DFT results

[MACE-MPA-0 (machine-learned potential)] chromic chloride, sheet, +1% biaxial strain in its plane (remark: without LO-TO splitting): highest zone-center phonon = 346 cm⁻¹